Computed values

At the transition-state theory on r2SCAN+rVV10 level, the reaction O-[C5H15N2Si]* + HfCl4 → O-HfCl3* + [C5H15N2Si]Cl at a full inhibitor layer of tris(dimethylamino)(methyl)silane (bound by SiMe(NMe2)3 + H* → SiC5H15N2* + C2H7N; 1.4 per nm²) on a-SiO2 slab with 4.1 surface OH per nm² (1.45 nm² surface unit cell, gas-phase pressure of 10 Pa) (remark: not checked against measurements; an unconfirmed saddle; one patch of a glass that a learned potential made; other bonds change too; the slab has a lower form; with estimated vibrations) shows a log10 of the net rate per site in s⁻¹, ignoring competing reactions (150 °C) of -8.6, a log10 of the net rate per site in s⁻¹, ignoring competing reactions (250 °C) of -7.0 and a log10 of the net rate per site in s⁻¹, ignoring competing reactions (350 °C) of -5.9.
At the transition-state theory on optB88-vdW//r2SCAN+rVV10 level, the reaction O-H* + Hf(MeCp)2Me2 → O-Hf(MeCp)2Me* + CH4 (Hf(MeCp)2Me2 = dimethylbis(methylcyclopentadienyl)hafnium) on β-Si3N4(0001) with mixed OH/NH termination (6.0 and 6.0 groups per nm², respectively) (1.50 nm² surface unit cell, gas-phase pressure of 10 Pa) (remark: r2SCAN+rVV10 missed its lab check on sticking probabilities; the slab has a lower form) shows a log10 of the net rate per site in s⁻¹, ignoring competing reactions (150 °C) of 3.4, a log10 of the net rate per site in s⁻¹, ignoring competing reactions (250 °C) of 2.5, a log10 of the net rate per site in s⁻¹, ignoring competing reactions (350 °C) of 1.9 and a log10 of the net rate per site in s⁻¹, ignoring competing reactions (450 °C) of 1.4.
According to transition-state theory on HSE06-D3(BJ)//r2SCAN+rVV10, the reaction WF6 → WF5* + F* on a-Al2O3 slab with 7.2 surface OH per nm² (1.11 nm² surface unit cell, gas-phase pressure of 10 Pa) (remark: r2SCAN+rVV10 missed its lab check on sticking probabilities; a higher saddle may lie on the way; includes a surface proton's move; one patch of a glass that a learned potential made; other bonds change too; the product can fall back, so it assumes a further step that takes 1 s; the saddle may be that of another motion; the slab has a lower form) has a log10 of the net rate per site in s⁻¹, ignoring competing reactions (150 °C) of -0.9, a log10 of the net rate per site in s⁻¹, ignoring competing reactions (250 °C) of -0.5, a log10 of the net rate per site in s⁻¹, ignoring competing reactions (350 °C) of -0.8 and a log10 of the net rate per site in s⁻¹, ignoring competing reactions (450 °C) of -2.4.
At the transition-state theory on r2SCAN+rVV10 level, the reaction Hf(MeCp)2Me(OMe) → C14H19HfO* + H* (by C-H scission; Hf(MeCp)2Me(OMe) = methoxo(methyl)bis(methylcyclopentadienyl)hafnium) at a full inhibitor layer of bis(dimethylamino)dimethylsilane (bound by SiMe2(NMe2)2 → SiC6H17N2* + ½ H2; 1.9 per nm²) on bare Ru(0001) (1.57 nm² cell, gas at 10 Pa) (remark: not checked against measurements; assumes that the H is carried off; the inhibitors move aside, over an unknown barrier; with estimated vibrations) shows a log10 of the net rate per site in s⁻¹, ignoring competing reactions (150 °C) of -12.3, a log10 of the net rate per site in s⁻¹, ignoring competing reactions (250 °C) of -10.8 and a log10 of the net rate per site in s⁻¹, ignoring competing reactions (350 °C) of -9.8.
At the transition-state theory on r2SCAN+rVV10 level, the reaction W(CO)6 → W(CO)5* + CO* on bare W(110) (1.13 nm² cell, gas at 10 Pa) (remark: this method missed its lab check on sticking probabilities; a lower path may exist; other bonds change too; the adsorbed molecule has a nearly broken bond) shows a log10 of the net rate per site in s⁻¹, ignoring competing reactions (150 °C) of 4.1, a log10 of the net rate per site in s⁻¹, ignoring competing reactions (250 °C) of 4.1, a log10 of the net rate per site in s⁻¹, ignoring competing reactions (350 °C) of 4.0 and a log10 of the net rate per site in s⁻¹, ignoring competing reactions (450 °C) of 3.8.